With r2SCAN, we obtain for Pd₄Cu₃Au₂ [C2/m, #12] a Pd 4d partial density of states at the Fermi level per eV per Pd atom of 0.64, a Cu 3d partial density of states at the Fermi level per eV per Cu atom of 0.15 and an Au 5d partial density of states at the Fermi level per eV per Au atom of 0.15. Calculations on Mg3Rh2CuIn3 [P-62m] with r2SCAN yield an electron occupation of the 5p subshell per indium atom of 2.6 and a band center ε_5p − EF of occupied In states of -3.28 eV. With r2SCAN, we obtain for BaSrCa₂Pt [P4/mmm, #123] a magnitude of CQ(Sr) of 8.21 MHz, a Sr NQR frequency ν_NQR (highest line) of 1.37 MHz, an electric field gradient Vzz at Ca of -4.33 ×10²¹ V/m², a ηQ(Ca) of 0.01, a magnitude of CQ(Ca) of 4.27 MHz and a Ca NQR frequency ν_NQR (highest line) of 0.915 MHz. Calculations on AuZnBi [R-3m] with HSE06 yield a theoretical VBM–CBM gap of 0.0 eV. Calculations on Y₅Te₈ [C2/m, #12] with r2SCAN+rVV10 yield an avg. Bader charge (Y) of 1.84 e and an avg. Bader charge (Te) of -1.15 e. With r2SCAN, we obtain for La₂Ga₄Al₃ [Cmce, #64] an ε1 at 633 nm of -7.1 and an imaginary part of the dielectric function at 633 nm of 31. Calculations on PuCoSbH [P3m1, #156] with r2SCAN yield an energy above the convex hull of 18 meV/atom, an E_coh of 3.76 eV atom⁻¹, a ρ of 10.2 g/cc and an energy of formation including the spin-orbit interaction of -0.530 eV atom⁻¹. With HSE06, we obtain for Mn2H2I7 [P1] a max abs(m) in Mn atomic spheres of 4.52 μ_B. Calculations on C₁₂H₈O₁₀P₂W₂ [P1̄, #2] with r2SCAN+rVV10 yield an energy above the convex hull of 490 meV/atom, an E_coh of 5.35 eV atom⁻¹, a ρ of 2.68 g/cc and an energy of formation including the spin-orbit interaction of -0.536 eV atom⁻¹. Calculations on Zr₂TeSe₂ [Immm, #71] with r2SCAN+rVV10 yield a bulk modulus B0 of 66 GPa. Calculations on SrBeF4 [P21/c] with r2SCAN yield an electric field gradient Vzz at Sr of -4.78 ×10²¹ V/m², a ηQ(Sr) of 0.87, a magnitude of CQ(Sr) of 35.3 MHz, a Sr NQR frequency ν_NQR (highest line) of 5.50 MHz, an electric field gradient Vzz at Be of -0.095 ×10²¹ V/m² and a ηQ(Be) of 0.28. Calculations on Cs₅NbS₄Br₂ [Amm2, #38] with HSE06 yield a theoretical direct band gap of 3.68 eV and a theoretical Eg (with SOC) of 3.61 eV. With r2SCAN+U, we obtain for Na₃V(CO₃)(PO₄) [P2₁/m, #11] a mean atomic volume of 12 A^3/atom. Calculations on Sr₂Pt₅Si₄ [Fmmm, #69] with r2SCAN yield a width of the hyperbolic frequency range of 0.00 eV and an average interband dielectric loss factor ε″ over the 800–2500 nm band of 31. Calculations on KYGe2O6 [C2/c] with r2SCAN yield a minimum Ge–O interatomic distance of 1.72 Å, a minimum Y–O interatomic distance of 2.18 Å and a minimum K–O interatomic distance of 2.74 Å. Calculations on Sr2PdH6 [I4/mmm] with r2SCAN yield a CIE L* of 81, a CIELAB red-green coordinate a* of -10, a CIE b* of 37 and a chroma C* of 39.